Calculated properties

rev-vdW-DF2 predicts that an ordered monolayer of the amine C4H11N (R-NH2 → RNH2*, R = butyl) on (111) face of bare copper (remark: not checked against measurements; a small difference, which magnifies errors; at one density or more, not every molecule is bonded to the surface) has a differential reaction energy per molecule from 4.55 to 5.21 molecules/nm² (negative = favorable) of -0.9 eV.
RPBE//r2SCAN+rVV10 predicts that an inhibitor layer of 1-hexyne (bound by BuCCH → C6H9* + ½ H2) on bare tungsten(110) (supercell area of 1.48 nm²) (remark: r2SCAN+rVV10 missed its lab check on layers' densities and losses) has a differential adsorption reaction energy per molecule, 0 → 0.7 molecules/nm² (negative = exothermic) of -2.53 eV, a differential adsorption reaction energy per molecule, 0.7 → 1.3 molecules/nm² (negative = exothermic) of -2.59 eV, a differential adsorption reaction energy per molecule, 1.3 → 2 molecules/nm² (negative = exothermic) of -2.69 eV, a differential adsorption reaction energy per molecule, 2 → 2.7 molecules/nm² (negative = exothermic) of -3.07 eV, a differential adsorption reaction energy per molecule, 2.7 → 3.4 molecules/nm² (negative = exothermic) of -2.05 eV and a differential adsorption reaction energy per molecule, 3.4 → 4 molecules/nm² (negative = exothermic) of -1.58 eV.
rev-vdW-DF2//r2SCAN+rVV10 gives an inhibitor layer of isopropanol (bound by iPrOH → C3H7O* + H*, opening a bond of the surface) on amorphous SiO2 with 4.1 OH per nm² (1.45 nm² cell) (remark: r2SCAN+rVV10 missed its lab check on layers' densities and losses; one patch of a glass that a learned potential made; sensitive to the site; the slab has a lower form; this layer may not form) a differential adsorption reaction energy per molecule, 0 → 0.7 molecules/nm² (negative = exothermic) of -1.35 eV.
BEEF-vdW on rev-vdW-DF2 geometries predicts that an ordered monolayer of the thiol C11H22S (R-SH → RS* + H*, R = undec-10-enyl, H* on a surface anion) on clean monoclinic HfO2(-111) (remark: not checked against measurements; a small difference, which magnifies errors; at one density or more, protons moved, so the layer isn't quite the equation's product) has a differential reaction energy per molecule from 2.29 to 4.58 molecules/nm² (negative = favorable) of -0.6 eV.